First-principles data

We ran DFT (r2SCAN) on Mo3N2 [C2/m, monoclinic] and found that its bulk modulus B0 is 337 GPa.

We ran r²SCAN+rVV10 on NaCl-type BiPr and found that its bulk modulus B0 is 56 GPa.

When Ga8GeO14 [Pmc21, orthorhombic] is calculated with DFT (r2SCAN), the bulk modulus B0 is 114 GPa.

We ran DFT (r2SCAN) on Sc2GeP [I41/amd] and found that its bulk modulus B0 is 88 GPa.